## Ba2CdTe2Cl2 in P-4m2
r2SCAN+rVV10 results
density: 5.16 g/cm³
decomposition energy ΔE_d (compound minus competing phases): 47 meV atom⁻¹
crystal binding energy relative to isolated atoms: 3.92 eV per atom

## Gd₂NiO₄ in I4/mmm
GGA-PBE results
density: 8.04 g/cm³
decomposition energy ΔE_d (compound minus competing phases): 80 meV atom⁻¹
crystal binding energy relative to isolated atoms: 6.15 eV per atom
density of states at the Fermi energy: 0.34 per eV per atom

## ZnIn₂Te₄ in I4̄
HSEsol results
average volume per atom: 32.8 Å3/atom

## Mg₂SiS₄ in I4̄
HSE results
calculated direct gap E_g^dir: 4.34 eV

## AlH₂(BH₄) in Pban
r2SCAN+D4 results
calculated direct gap E_g^dir: 2.78 eV

## Pb₂CrOsO₆ in R3̄
r²SCAN results
largest local moment: 2.27 μB
saturation magnetisation μ_0M_s: 0.00 T
E(lowest non-FM order) − E(FM): -218 meV per magnetic atom

## LiAlSi in F-43m
HSE results
calculated direct gap E_g^dir: 2.29 eV

## Cd₃Mn₂Te₅ in I4̄m2
HSE results
calculated direct gap E_g^dir: 2.27 eV

## NaWN2 in I-42d, no spin
r²SCAN results
density: 6.37 g/cm³
crystal binding energy relative to isolated atoms: 5.15 eV per atom
density of states at the Fermi energy: 0.33 per eV per atom

## CeIrPt2Si2 in Cmmm
GGA-PBE results
largest local moment: 0.88 μB
saturation magnetisation μ_0M_s: 0.11 T
magnitude of the spin polarization at the Fermi level: 72 %
E(lowest non-FM order) − E(FM): 3 meV per magnetic atom

## VOF in P4₁2₁2
r2SCAN+rVV10 results
density: 4.40 g/cm³
decomposition energy ΔE_d (compound minus competing phases): 30 meV atom⁻¹
crystal binding energy relative to isolated atoms: 5.87 eV per atom
experiment: VOF (rutile, P42/mnm): density 4.41 g/cm³ (X-ray density, X-ray cell)

## LiYS₂ in Pmmn
r2SCANh results
net magnetic moment μ: 0.00 μB per atom